Relaxed structures from a DFT study of O at the Σ5 (001) twist grain boundary in fcc Al

They can include metastable forms and reference structures, such as a clean host or a free molecule. Learned potentials proposed many of the starting structures, and made any amorphous part.

A periodic cell (Al150O), relaxed in r2SCAN with the first 20 atoms held:
151
Lattice="6.3161 6.3161 0 -6.3161 6.3161 0 0.5753 -1.768 30.5268" pbc="T T T"
Al 0.303 0.97 0.214
Al -0.985 3.442 0.216
Al -2.173 6.007 0.222
Al 4.143 6.007 0.222
Al 0.303 7.286 0.214
Al -3.449 8.474 0.224
Al 2.867 8.474 0.224
Al -0.985 9.758 0.216
Al 2.767 1.042 28.314
Al 0.304 2.322 28.31
Al -2.262 3.508 28.323
Al 4.054 3.507 28.323
Al -4.736 4.795 28.318
Al 1.58 4.795 28.318
Al 2.767 7.358 28.314
Al 0.304 8.638 28.31
Al -0.988 6.083 28.615
Al 5.328 6.083 28.615
Al 2.159 2.946 30.447
Al 2.159 9.262 30.447
Al 0.956 2.859 2.126
Al -2.868 4.102 2.128
Al 3.451 4.101 2.128
Al -0.285 5.357 2.123
Al -4.108 6.595 2.13
Al 2.207 6.596 2.129
Al 0.956 9.176 2.127
Al -0.286 11.672 2.121
Al -1.574 1.571 2.204
Al -1.574 7.888 2.207
Al 0.33 0.949 4.133
Al -0.948 3.481 4.134
Al -4.732 4.732 4.137
Al 1.583 4.734 4.136
Al -2.2 5.991 4.136
Al 4.117 5.991 4.133
Al 0.331 7.266 4.135
Al -3.477 8.519 4.134
Al 2.837 8.518 4.133
Al -0.948 9.797 4.135
Al -1.573 1.581 6.128
Al 0.95 2.844 6.136
Al -2.839 4.103 6.134
Al 3.48 4.105 6.134
Al -0.307 5.373 6.135
Al -4.095 6.63 6.135
Al 2.223 6.633 6.136
Al -1.572 7.899 6.132
Al 0.95 9.162 6.136
Al -0.308 11.691 6.134
Al 0.323 0.95 8.116
Al -0.936 3.478 8.121
Al -4.728 4.741 8.121
Al 1.591 4.742 8.124
Al -2.207 6.009 8.119
Al 4.113 6.007 8.117
Al 0.325 7.269 8.119
Al -3.463 8.536 8.119
Al 2.856 8.537 8.118
Al -0.933 9.796 8.116
Al -1.567 1.588 10.116
Al 0.963 2.843 10.12
Al -2.823 4.118 10.123
Al 3.498 4.122 10.119
Al -0.315 5.375 10.116
Al 6.002 5.377 10.122
Al -4.105 6.647 10.119
Al 2.218 6.652 10.12
Al -1.569 7.909 10.118
Al 0.967 9.165 10.116
Al 1.598 4.747 12.039
Al 0.301 0.967 12.137
Al 2.876 2.22 12.126
Al -0.943 3.454 12.128
Al -4.726 4.749 12.054
Al -2.201 6.047 12.115
Al 4.122 6.048 12.128
Al 0.307 7.293 12.118
Al 2.882 8.538 12.136
Al -0.936 9.785 12.123
Al -2.847 4.174 14.048
Al 3.484 4.157 14.015
Al -0.289 5.365 13.97
Al 6.029 5.355 14.044
Al -4.126 6.635 14.037
Al 1.005 9.196 14.047
Al 0.993 2.887 14.063
Al 2.177 6.623 14.058
Al -1.581 1.606 14.349
Al -1.567 7.947 14.324
Al 1.657 4.734 16.094
Al -4.764 4.78 16.175
Al -1.173 6.075 16.344
Al 0.265 2.186 16.488
Al -2.248 3.47 16.496
Al 4.112 3.517 16.479
Al 5.324 6.061 16.475
Al -3.523 7.384 16.467
Al 2.867 7.356 16.486
Al 0.247 8.583 16.48
O 0.323 5.401 17.254
Al 0.932 0.322 18.404
Al 2.186 2.898 18.41
Al -0.352 4.092 18.442
Al -2.909 5.411 18.384
Al 3.443 5.423 18.406
Al 0.952 6.732 18.44
Al 2.168 9.244 18.421
Al -0.327 10.491 18.404
Al -1.604 1.609 18.504
Al -1.605 7.952 18.451
Al 0.298 2.241 20.434
Al -2.243 3.529 20.435
Al 4.083 3.53 20.413
Al -4.763 4.796 20.428
Al 1.547 4.795 20.413
Al -0.977 6.044 20.402
Al 5.336 6.038 20.432
Al -3.507 7.32 20.411
Al 2.805 7.332 20.439
Al 0.291 8.596 20.431
Al 0.918 0.374 22.415
Al -1.615 1.632 22.416
Al 2.186 2.901 22.412
Al -0.34 4.162 22.41
Al -2.869 5.427 22.404
Al 3.438 5.425 22.406
Al 0.909 6.695 22.413
Al -1.617 7.953 22.403
Al 2.183 9.223 22.423
Al -0.345 10.48 22.411
Al 2.804 1.002 24.409
Al 0.274 2.278 24.409
Al -2.232 3.532 24.41
Al 4.084 3.531 24.407
Al -4.764 4.811 24.409
Al 1.552 4.809 24.404
Al -0.984 6.065 24.4
Al 5.334 6.063 24.405
Al 2.803 7.318 24.408
Al 0.274 8.595 24.409
Al 2.177 2.911 26.335
Al 2.178 9.229 26.338
Al 0.886 0.377 26.415
Al -1.607 1.618 26.417
Al -0.354 4.2 26.414
Al 5.961 4.203 26.417
Al -2.847 5.442 26.417
Al 3.468 5.44 26.414
Al 0.881 6.694 26.412
Al -1.609 7.938 26.413

A periodic cell (Al150O), relaxed in r2SCAN with the first 20 atoms held:
151
Lattice="6.3161 6.3161 0 -6.3161 6.3161 0 0.5753 -1.768 30.5268" pbc="T T T"
Al 0.303 0.97 0.214
Al -0.985 3.442 0.216
Al -2.173 6.007 0.222
Al 4.143 6.007 0.222
Al 0.303 7.286 0.214
Al -3.449 8.474 0.224
Al 2.867 8.474 0.224
Al -0.985 9.758 0.216
Al 2.767 1.042 28.314
Al 0.304 2.322 28.31
Al -2.262 3.508 28.323
Al 4.054 3.507 28.323
Al -4.736 4.795 28.318
Al 1.58 4.795 28.318
Al 2.767 7.358 28.314
Al 0.304 8.638 28.31
Al -0.988 6.083 28.615
Al 5.328 6.083 28.615
Al 2.159 2.946 30.447
Al 2.159 9.262 30.447
Al 0.955 2.855 2.128
Al -2.868 4.096 2.128
Al 3.45 4.099 2.129
Al -0.284 5.352 2.122
Al -4.109 6.594 2.13
Al 2.207 6.591 2.128
Al 0.953 9.172 2.125
Al -0.285 11.668 2.124
Al -1.575 1.566 2.205
Al -1.575 7.883 2.206
Al 0.33 0.942 4.134
Al -0.947 3.473 4.133
Al -4.735 4.726 4.136
Al 1.582 4.725 4.137
Al -2.201 5.983 4.135
Al 4.114 5.981 4.135
Al 0.329 7.258 4.133
Al -3.479 8.51 4.135
Al 2.835 8.509 4.133
Al -0.95 9.787 4.134
Al -1.574 1.569 6.129
Al 0.95 2.833 6.136
Al -2.839 4.091 6.134
Al 3.478 4.09 6.134
Al -0.31 5.361 6.133
Al -4.096 6.619 6.135
Al 2.219 6.619 6.135
Al -1.573 7.886 6.13
Al 0.95 9.146 6.135
Al -0.311 11.677 6.135
Al 0.322 0.935 8.12
Al -0.938 3.462 8.116
Al -4.729 4.723 8.124
Al 1.587 4.726 8.121
Al -2.205 5.991 8.118
Al 4.109 5.992 8.117
Al 0.325 7.248 8.115
Al -3.465 8.522 8.119
Al 2.852 8.518 8.119
Al -0.937 9.779 8.118
Al -1.573 1.571 10.119
Al 0.957 2.822 10.123
Al -2.823 4.097 10.123
Al 3.49 4.107 10.118
Al -0.313 5.348 10.116
Al 5.997 5.352 10.119
Al -4.102 6.629 10.115
Al 2.216 6.628 10.123
Al -1.569 7.887 10.117
Al 0.96 9.132 10.119
Al -4.736 4.72 12.039
Al 0.288 0.946 12.127
Al 2.882 2.204 12.114
Al -0.943 3.44 12.137
Al 1.582 4.726 12.056
Al -2.184 6.011 12.115
Al 4.119 6.019 12.13
Al 0.303 7.252 12.124
Al 2.885 8.514 12.133
Al -0.945 9.762 12.127
Al 3.457 4.135 14.031
Al -4.122 6.604 13.961
Al 2.185 6.604 14.038
Al 0.985 9.15 14.021
Al 1.005 2.839 14.061
Al -2.869 4.15 14.056
Al -0.294 5.314 14.052
Al 6.025 5.339 14.065
Al -1.577 1.598 14.349
Al -1.55 7.893 14.322
Al -4.782 4.688 16.095
Al 1.565 4.8 16.176
Al -3.47 7.535 16.332
Al 0.238 2.291 16.504
Al -2.18 3.488 16.495
Al 4.159 3.564 16.475
Al -0.952 6.096 16.477
Al 5.282 6.088 16.481
Al 2.843 7.351 16.466
Al 0.288 8.556 16.482
O -4.14 6.039 17.251
Al 0.858 0.395 18.434
Al 2.174 2.945 18.389
Al -0.301 4.189 18.422
Al -2.807 5.407 18.432
Al 3.409 5.429 18.399
Al 0.944 6.682 18.402
Al 2.195 9.232 18.404
Al -0.331 10.492 18.409
Al -1.621 1.643 18.499
Al -1.596 7.96 18.452
Al 0.29 2.286 20.429
Al -2.226 3.548 20.433
Al 4.079 3.544 20.406
Al -4.758 4.814 20.412
Al 1.559 4.801 20.425
Al -0.957 6.063 20.431
Al 5.317 6.063 20.43
Al -3.514 7.329 20.402
Al 2.8 7.34 20.431
Al 0.296 8.593 20.41
Al 0.914 0.389 22.413
Al -1.612 1.647 22.417
Al 2.181 2.91 22.41
Al -0.338 4.175 22.42
Al -2.871 5.441 22.413
Al 3.439 5.434 22.416
Al 0.918 6.708 22.417
Al -1.613 7.968 22.399
Al 2.187 9.231 22.411
Al -0.343 10.489 22.4
Al 2.805 1.01 24.405
Al 0.273 2.286 24.407
Al -2.232 3.543 24.407
Al 4.085 3.538 24.41
Al -4.766 4.817 24.405
Al 1.553 4.817 24.411
Al -0.979 6.074 24.406
Al 5.335 6.072 24.405
Al 2.804 7.326 24.41
Al 0.272 8.602 24.408
Al 2.178 2.914 26.336
Al 2.179 9.232 26.335
Al 0.885 0.379 26.412
Al -1.604 1.626 26.413
Al -0.355 4.205 26.416
Al 5.961 4.205 26.416
Al -2.847 5.444 26.415
Al 3.469 5.445 26.421
Al 0.885 6.697 26.415
Al -1.606 7.941 26.414

A periodic cell (Al150O), relaxed in r2SCAN with the first 20 atoms held:
151
Lattice="6.3161 6.3161 0 -6.3161 6.3161 0 0.5753 -1.768 30.5268" pbc="T T T"
Al 0.303 0.97 0.214
Al -0.985 3.442 0.216
Al -2.173 6.007 0.222
Al 4.143 6.007 0.222
Al 0.303 7.286 0.214
Al -3.449 8.474 0.224
Al 2.867 8.474 0.224
Al -0.985 9.758 0.216
Al 2.767 1.042 28.314
Al 0.304 2.322 28.31
Al -2.262 3.508 28.323
Al 4.054 3.507 28.323
Al -4.736 4.795 28.318
Al 1.58 4.795 28.318
Al 2.767 7.358 28.314
Al 0.304 8.638 28.31
Al -0.988 6.083 28.615
Al 5.328 6.083 28.615
Al 2.159 2.946 30.447
Al 2.159 9.262 30.447
Al 0.951 2.863 2.126
Al -2.872 4.102 2.126
Al 3.445 4.104 2.127
Al -0.288 5.356 2.125
Al -4.112 6.597 2.128
Al 2.204 6.596 2.129
Al 0.951 9.178 2.125
Al -0.29 11.673 2.122
Al -1.578 1.572 2.205
Al -1.577 7.889 2.206
Al 0.322 0.949 4.135
Al -0.954 3.482 4.135
Al -4.741 4.734 4.136
Al 1.575 4.735 4.136
Al -2.209 5.991 4.133
Al 4.107 5.992 4.134
Al 0.323 7.267 4.134
Al -3.486 8.519 4.133
Al 2.829 8.519 4.134
Al -0.956 9.8 4.132
Al -1.586 1.582 6.132
Al 0.939 2.846 6.135
Al -2.85 4.105 6.132
Al 3.468 4.105 6.133
Al -0.32 5.377 6.136
Al -4.109 6.633 6.135
Al 2.208 6.635 6.135
Al -1.583 7.9 6.128
Al 0.939 9.163 6.134
Al -0.321 11.691 6.133
Al 0.309 0.95 8.118
Al 2.838 2.22 8.12
Al -0.952 3.481 8.119
Al -4.743 4.743 8.12
Al 1.574 4.744 8.123
Al -2.221 6.011 8.116
Al 4.098 6.008 8.115
Al 0.309 7.269 8.118
Al 2.835 8.537 8.117
Al -0.949 9.795 8.116
Al -1.588 1.591 10.118
Al 0.945 2.845 10.115
Al -2.847 4.128 10.117
Al 3.477 4.123 10.118
Al -0.335 5.38 10.121
Al 5.985 5.371 10.117
Al -4.115 6.653 10.123
Al 2.198 6.658 10.116
Al -1.587 7.908 10.117
Al 0.942 9.162 10.122
Al 1.573 4.763 12.037
Al 0.276 0.962 12.121
Al 2.869 2.22 12.125
Al -0.972 3.472 12.115
Al -4.746 4.755 12.054
Al -2.215 6.046 12.135
Al 4.105 6.042 12.124
Al 0.271 7.285 12.135
Al 2.856 8.544 12.116
Al -0.961 9.779 12.132
Al 0.962 2.884 13.968
Al -2.877 4.173 14.037
Al 6.006 5.355 14.039
Al 2.176 6.66 14.012
Al 0.975 9.202 14.04
Al 3.433 4.158 14.051
Al -0.303 5.341 14.068
Al -4.158 6.646 14.053
Al -1.611 1.61 14.324
Al -1.585 7.914 14.349
Al 1.618 4.878 16.094
Al -4.74 4.761 16.172
Al 0.269 2.057 16.358
Al -2.22 3.481 16.475
Al 4.173 3.486 16.478
Al 5.299 6.012 16.471
Al -0.998 6.089 16.493
Al -3.43 7.289 16.49
Al 2.84 7.343 16.466
Al 0.284 8.547 16.482
O 0.961 3.55 17.26
Al 0.955 0.325 18.387
Al 2.276 2.872 18.439
Al -0.378 4.185 18.435
Al -2.886 5.402 18.416
Al 3.46 5.417 18.405
Al 0.935 6.675 18.405
Al 2.186 9.222 18.401
Al -0.282 10.478 18.404
Al -1.594 1.626 18.453
Al -1.568 7.942 18.499
Al 0.317 2.268 20.403
Al -2.238 3.531 20.43
Al 4.118 3.534 20.431
Al -4.753 4.792 20.425
Al 1.566 4.781 20.413
Al -0.97 6.047 20.434
Al 5.356 6.051 20.406
Al -3.488 7.309 20.43
Al 2.821 7.321 20.412
Al 0.319 8.573 20.431
Al 0.927 0.378 22.407
Al -1.601 1.634 22.398
Al 2.196 2.902 22.417
Al -0.329 4.157 22.413
Al -2.863 5.422 22.421
Al 3.457 5.427 22.402
Al 0.924 6.69 22.408
Al -1.6 7.952 22.417
Al 2.19 9.214 22.419
Al -0.325 10.481 22.416
Al 2.813 1.001 24.408
Al 0.281 2.277 24.408
Al -2.225 3.531 24.41
Al 4.093 3.533 24.41
Al -4.757 4.81 24.412
Al 1.561 4.81 24.404
Al -0.972 6.062 24.403
Al 5.342 6.065 24.407
Al 2.815 7.315 24.407
Al 0.283 8.593 24.41
Al 2.183 2.911 26.334
Al 2.184 9.228 26.337
Al 0.89 0.377 26.416
Al -1.602 1.618 26.416
Al -0.351 4.201 26.414
Al 5.965 4.202 26.417
Al -2.842 5.442 26.419
Al 3.475 5.441 26.419
Al 0.889 6.692 26.414
Al -1.602 7.937 26.413

A periodic cell (Al150O), relaxed in r2SCAN with the first 20 atoms held:
151
Lattice="6.3161 6.3161 0 -6.3161 6.3161 0 0.5753 -1.768 30.5268" pbc="T T T"
Al 0.303 0.97 0.214
Al -0.985 3.442 0.216
Al -2.173 6.007 0.222
Al 4.143 6.007 0.222
Al 0.303 7.286 0.214
Al -3.449 8.474 0.224
Al 2.867 8.474 0.224
Al -0.985 9.758 0.216
Al 2.767 1.042 28.314
Al 0.304 2.322 28.31
Al -2.262 3.508 28.323
Al 4.054 3.507 28.323
Al -4.736 4.795 28.318
Al 1.58 4.795 28.318
Al 2.767 7.358 28.314
Al 0.304 8.638 28.31
Al -0.988 6.083 28.615
Al 5.328 6.083 28.615
Al 2.159 2.946 30.447
Al 2.159 9.262 30.447
Al 0.954 2.86 2.123
Al -2.868 4.104 2.127
Al 3.446 4.103 2.125
Al -0.287 5.357 2.123
Al -4.109 6.596 2.128
Al 2.207 6.596 2.13
Al 0.953 9.176 2.125
Al -0.288 11.673 2.123
Al -1.576 1.572 2.205
Al -1.575 7.887 2.205
Al 0.328 0.951 4.133
Al -0.949 3.479 4.135
Al -4.735 4.735 4.135
Al 1.582 4.733 4.133
Al -2.204 5.99 4.134
Al 4.113 5.993 4.136
Al 0.327 7.266 4.133
Al -3.479 8.518 4.129
Al 2.834 8.52 4.136
Al -0.95 9.796 4.132
Al -1.573 1.582 6.13
Al 0.949 2.843 6.133
Al -2.841 4.106 6.135
Al 3.475 4.104 6.13
Al -0.313 5.375 6.132
Al -4.101 6.633 6.132
Al 2.217 6.633 6.133
Al -1.575 7.897 6.124
Al 0.947 9.161 6.132
Al -0.309 11.689 6.136
Al 0.323 0.949 8.123
Al -0.937 3.477 8.119
Al -4.732 4.744 8.126
Al 1.587 4.742 8.115
Al -2.209 6.006 8.125
Al 4.106 6.012 8.124
Al 0.317 7.268 8.108
Al -3.463 8.529 8.114
Al 2.849 8.54 8.117
Al -0.943 9.799 8.114
Al -1.575 1.598 10.124
Al 0.979 2.843 10.104
Al -2.826 4.112 10.133
Al 3.495 4.122 10.104
Al -0.31 5.383 10.105
Al 6 5.375 10.124
Al -4.098 6.642 10.128
Al 2.205 6.646 10.098
Al -1.577 7.902 10.11
Al 0.939 9.166 10.105
Al 1.602 4.75 12.036
Al 0.32 0.962 12.132
Al 2.889 2.217 12.132
Al -0.876 3.503 12.099
Al -4.74 4.752 12.084
Al 4.106 6.021 12.129
Al -2.192 6.053 12.147
Al 0.282 7.295 12.119
Al 2.795 8.511 12.098
Al -0.96 9.793 12.134
O -2.192 2.83 13.281
Al 2.17 6.603 14.045
Al 1.023 2.885 14.061
Al 3.449 4.145 14.054
Al -0.267 5.403 14.051
Al 6.005 5.36 14.066
Al -4.165 6.677 14.062
Al 0.941 9.22 14.062
Al -2.884 4.323 14.18
Al -1.532 1.504 14.447
Al -1.578 7.933 14.366
Al -4.775 4.768 16.212
Al 1.568 4.782 16.191
Al 0.263 2.223 16.485
Al 4.125 3.493 16.498
Al 5.328 6.034 16.525
Al -1.011 6.054 16.485
Al -3.482 7.347 16.494
Al 2.852 7.358 16.469
Al 0.275 8.528 16.499
Al -2.204 3.499 16.571
Al 0.933 0.342 18.409
Al 2.183 2.916 18.403
Al -0.302 4.164 18.409
Al -2.897 5.421 18.412
Al 3.416 5.413 18.398
Al 0.93 6.653 18.396
Al 2.172 9.227 18.417
Al -0.313 10.469 18.417
Al -1.597 1.62 18.496
Al -1.6 7.943 18.479
Al 0.302 2.259 20.411
Al -2.231 3.537 20.417
Al 4.082 3.535 20.41
Al -4.762 4.791 20.414
Al 1.556 4.791 20.417
Al -0.974 6.044 20.411
Al 5.341 6.039 20.414
Al -3.509 7.326 20.414
Al 2.806 7.319 20.414
Al 0.296 8.572 20.416
Al 0.914 0.377 22.413
Al -1.61 1.636 22.404
Al 2.187 2.901 22.415
Al -0.337 4.162 22.406
Al -2.87 5.428 22.41
Al 3.446 5.426 22.408
Al 0.913 6.692 22.411
Al -1.61 7.954 22.407
Al 2.186 9.217 22.416
Al -0.339 10.476 22.41
Al 2.806 1.001 24.408
Al 0.276 2.279 24.407
Al -2.232 3.533 24.407
Al 4.085 3.531 24.405
Al -4.764 4.809 24.405
Al 1.554 4.81 24.408
Al -0.98 6.066 24.402
Al 5.335 6.063 24.402
Al 2.806 7.316 24.406
Al 0.273 8.594 24.408
Al 2.179 2.912 26.333
Al 2.179 9.228 26.331
Al 0.885 0.378 26.41
Al -1.607 1.621 26.411
Al -0.354 4.202 26.413
Al 5.962 4.203 26.413
Al -2.848 5.442 26.415
Al 3.467 5.441 26.414
Al 0.885 6.694 26.411
Al -1.606 7.938 26.412

A periodic cell (Al150O), relaxed in r2SCAN with the first 20 atoms held:
151
Lattice="6.3161 6.3161 0 -6.3161 6.3161 0 0.5753 -1.768 30.5268" pbc="T T T"
Al 0.303 0.97 0.214
Al -0.985 3.442 0.216
Al -2.173 6.007 0.222
Al 4.143 6.007 0.222
Al 0.303 7.286 0.214
Al -3.449 8.474 0.224
Al 2.867 8.474 0.224
Al -0.985 9.758 0.216
Al 2.767 1.042 28.314
Al 0.304 2.322 28.31
Al -2.262 3.508 28.323
Al 4.054 3.507 28.323
Al -4.736 4.795 28.318
Al 1.58 4.795 28.318
Al 2.767 7.358 28.314
Al 0.304 8.638 28.31
Al -0.988 6.083 28.615
Al 5.328 6.083 28.615
Al 2.159 2.946 30.447
Al 2.159 9.262 30.447
Al 0.957 2.855 2.125
Al -2.867 4.099 2.125
Al 3.452 4.099 2.129
Al -0.286 5.352 2.123
Al -4.111 6.593 2.127
Al 2.207 6.594 2.129
Al 0.955 9.174 2.125
Al -0.285 11.67 2.123
Al -1.574 1.57 2.205
Al -1.573 7.884 2.205
Al 0.33 0.945 4.132
Al -0.948 3.474 4.129
Al -4.733 4.731 4.135
Al 1.585 4.729 4.136
Al -2.203 5.983 4.135
Al 4.116 5.985 4.132
Al 0.331 7.26 4.136
Al -3.478 8.513 4.136
Al 2.837 8.511 4.132
Al -0.947 9.793 4.136
Al -1.574 1.577 6.124
Al 0.952 2.836 6.131
Al -2.834 4.098 6.129
Al 3.481 4.097 6.134
Al -0.308 5.366 6.132
Al -4.096 6.624 6.133
Al 2.222 6.626 6.136
Al -1.574 7.889 6.13
Al 0.954 9.153 6.135
Al -0.306 11.684 6.129
Al 0.329 0.944 8.113
Al -0.939 3.465 8.114
Al -4.723 4.732 8.127
Al 1.588 4.731 8.114
Al -2.206 5.996 8.127
Al 4.114 6.001 8.107
Al 0.323 7.257 8.118
Al -3.461 8.527 8.123
Al 2.852 8.523 8.124
Al -0.933 9.784 8.116
Al -1.57 1.582 10.111
Al 0.964 2.826 10.104
Al -2.825 4.106 10.125
Al 3.493 4.116 10.102
Al -0.314 5.342 10.104
Al 6.008 5.382 10.102
Al -4.1 6.632 10.121
Al 2.227 6.629 10.106
Al -1.56 7.901 10.124
Al 0.959 9.143 10.131
Al 1.586 4.72 12.036
Al 0.315 0.971 12.135
Al 2.861 2.22 12.129
Al -0.941 3.435 12.132
Al -4.728 4.747 12.082
Al -2.192 6.009 12.126
Al 4.134 6.04 12.115
Al 0.342 7.198 12.102
Al 2.897 8.513 12.149
Al -0.966 9.849 12.097
O -0.331 8.52 13.279
Al 3.431 4.161 14.041
Al 2.24 6.586 14.041
Al 0.986 2.87 14.067
Al -2.807 4.179 14.059
Al -0.28 5.306 14.066
Al 6.049 5.388 14.066
Al -4.122 6.637 14.06
Al 1.163 9.195 14.197
Al -1.559 1.596 14.362
Al -1.67 7.881 14.447
Al -4.758 4.808 16.215
Al 1.577 4.778 16.194
Al 0.27 2.23 16.504
Al -2.195 3.515 16.503
Al 4.132 3.501 16.478
Al -0.993 6.08 16.482
Al 5.302 6.073 16.494
Al -3.501 7.35 16.517
Al 2.826 7.37 16.474
Al 0.27 8.557 16.576
Al 0.922 0.352 18.412
Al 2.182 2.937 18.403
Al -0.311 4.172 18.403
Al -2.888 5.424 18.407
Al 3.423 5.427 18.396
Al 0.934 6.657 18.41
Al 2.188 9.249 18.417
Al -0.319 10.498 18.417
Al -1.606 1.635 18.479
Al -1.613 7.952 18.497
Al 0.299 2.273 20.409
Al -2.228 3.545 20.416
Al 4.08 3.551 20.41
Al -4.762 4.801 20.417
Al 1.554 4.799 20.416
Al -0.978 6.052 20.415
Al 5.334 6.059 20.416
Al -3.517 7.334 20.415
Al 2.804 7.33 20.408
Al 0.299 8.585 20.416
Al 0.913 0.386 22.413
Al -1.612 1.645 22.407
Al 2.184 2.91 22.417
Al -0.34 4.167 22.409
Al -2.872 5.435 22.41
Al 3.443 5.435 22.412
Al 0.914 6.7 22.411
Al -1.614 7.961 22.404
Al 2.188 9.225 22.413
Al -0.342 10.486 22.408
Al 2.804 1.007 24.408
Al 0.274 2.282 24.407
Al -2.23 3.536 24.408
Al 4.083 3.537 24.405
Al -4.762 4.816 24.405
Al 1.552 4.816 24.408
Al -0.98 6.067 24.402
Al 5.337 6.069 24.405
Al 2.807 7.322 24.405
Al 0.273 8.599 24.406
Al 2.178 2.915 26.333
Al 2.179 9.23 26.333
Al 0.886 0.381 26.412
Al -1.606 1.623 26.412
Al -0.356 4.203 26.412
Al 5.962 4.204 26.412
Al -2.848 5.444 26.415
Al 3.468 5.443 26.417
Al 0.885 6.696 26.411
Al -1.606 7.939 26.411

A periodic cell (Al150O), relaxed in r2SCAN with the first 20 atoms held:
151
Lattice="6.3161 6.3161 0 -6.3161 6.3161 0 0.5753 -1.768 30.5268" pbc="T T T"
Al 0.303 0.97 0.214
Al -0.985 3.442 0.216
Al -2.173 6.007 0.222
Al 4.143 6.007 0.222
Al 0.303 7.286 0.214
Al -3.449 8.474 0.224
Al 2.867 8.474 0.224
Al -0.985 9.758 0.216
Al 2.767 1.042 28.314
Al 0.304 2.322 28.31
Al -2.262 3.508 28.323
Al 4.054 3.507 28.323
Al -4.736 4.795 28.318
Al 1.58 4.795 28.318
Al 2.767 7.358 28.314
Al 0.304 8.638 28.31
Al -0.988 6.083 28.615
Al 5.328 6.083 28.615
Al 2.159 2.946 30.447
Al 2.159 9.262 30.447
Al 0.953 2.859 2.127
Al -2.871 4.1 2.127
Al 3.446 4.103 2.129
Al -0.29 5.356 2.125
Al -4.112 6.595 2.128
Al 2.202 6.596 2.128
Al 0.953 9.175 2.123
Al -0.291 11.672 2.122
Al -1.577 1.569 2.205
Al -1.578 7.888 2.204
Al 0.323 0.95 4.135
Al -0.953 3.482 4.133
Al -4.742 4.731 4.137
Al 1.576 4.734 4.135
Al -2.208 5.991 4.136
Al 4.106 5.992 4.131
Al 0.321 7.263 4.134
Al -3.486 8.519 4.137
Al 2.83 8.517 4.131
Al -0.955 9.8 4.133
Al -1.582 1.579 6.126
Al 0.939 2.845 6.136
Al -2.849 4.104 6.131
Al 3.469 4.106 6.129
Al -0.321 5.375 6.135
Al -4.109 6.632 6.136
Al 2.209 6.635 6.131
Al -1.583 7.9 6.129
Al 0.941 9.163 6.132
Al -0.32 11.69 6.13
Al 0.311 0.953 8.123
Al 2.838 2.22 8.117
Al -0.952 3.477 8.111
Al -4.746 4.743 8.129
Al 1.575 4.744 8.112
Al -2.223 6.008 8.116
Al 4.102 6.013 8.113
Al 0.309 7.265 8.123
Al 2.836 8.532 8.116
Al -0.948 9.798 8.126
Al -1.585 1.586 10.111
Al 0.936 2.851 10.106
Al -2.846 4.103 10.105
Al 3.477 4.142 10.103
Al -0.33 5.367 10.102
Al 5.99 5.377 10.126
Al -4.111 6.657 10.131
Al 2.196 6.654 10.105
Al -1.591 7.903 10.122
Al 0.949 9.166 10.122
Al 1.571 4.769 12.036
Al 2.819 2.292 12.096
Al -0.972 3.453 12.119
Al -4.744 4.746 12.084
Al -2.187 5.961 12.098
Al 4.107 6.059 12.131
Al 0.307 7.27 12.133
Al 2.849 8.523 12.135
Al -0.959 9.802 12.132
Al 0.269 0.977 12.152
O -2.817 7.297 13.276
Al 0.921 2.911 14.046
Al -2.896 4.117 14.061
Al 3.431 4.195 14.054
Al -0.28 5.34 14.051
Al 5.959 5.322 14.073
Al 2.182 6.627 14.06
Al 0.972 9.177 14.069
Al -4.312 6.614 14.184
Al -1.597 1.603 14.366
Al -1.492 7.963 14.448
Al -4.735 4.749 16.218
Al 1.566 4.775 16.19
Al 0.296 2.21 16.49
Al -2.168 3.497 16.498
Al 4.133 3.492 16.482
Al -0.999 6.068 16.475
Al 5.329 6.059 16.504
Al 2.855 7.346 16.492
Al 0.31 8.545 16.532
Al -3.461 7.334 16.564
Al 0.936 0.335 18.416
Al 2.193 2.925 18.409
Al -0.298 4.16 18.401
Al -2.873 5.404 18.417
Al 3.434 5.414 18.397
Al 0.943 6.646 18.403
Al 2.201 9.229 18.417
Al -0.303 10.478 18.413
Al -1.588 1.63 18.482
Al -1.583 7.947 18.497
Al 0.312 2.263 20.409
Al -2.214 3.532 20.417
Al 4.096 3.538 20.414
Al -4.751 4.789 20.419
Al 1.566 4.791 20.416
Al -0.963 6.042 20.41
Al 5.344 6.046 20.417
Al -3.499 7.323 20.418
Al 2.817 7.32 20.41
Al 0.316 8.577 20.415
Al 0.921 0.378 22.412
Al -1.602 1.637 22.408
Al 2.193 2.901 22.414
Al -0.33 4.16 22.413
Al -2.861 5.425 22.41
Al 3.455 5.428 22.412
Al 0.924 6.694 22.411
Al -1.602 7.954 22.404
Al 2.196 9.216 22.416
Al -0.332 10.478 22.407
Al 2.812 1.002 24.406
Al 0.279 2.278 24.407
Al -2.226 3.533 24.407
Al 4.092 3.534 24.408
Al -4.758 4.81 24.407
Al 1.558 4.81 24.409
Al -0.974 6.062 24.402
Al 5.342 6.064 24.404
Al 2.814 7.318 24.406
Al 0.283 8.594 24.408
Al 2.18 2.913 26.332
Al 2.181 9.228 26.333
Al 0.888 0.377 26.41
Al -1.603 1.621 26.412
Al -0.353 4.201 26.413
Al 5.966 4.203 26.413
Al -2.846 5.44 26.413
Al 3.473 5.441 26.417
Al 0.89 6.693 26.411
Al -1.605 7.936 26.412
